According to DD-PBE0 on HSE06 geometries, a nearest-neighbor P_Si–V_C pair in 4H-SiC [P6₃mc, hexagonal] (4H polytype, charge +2, spin 1/2, on the quasi-cubic site of C and the quasi-cubic site of Si, about C3v symmetry, nucleus: C with 4 Si at 1.87 to 1.89 Å, 4.34 Å from the atom with the most spin, mean of 6 alike) has a carbon-13 contact hyperfine coupling of 2.69 MHz, an anisotropic ¹³C HFC A_aniso (A∥ = A_iso + 2A_aniso) of 0.70 MHz and an integrated spin magnetization in the atom's Voronoi volume of 0.006 electrons.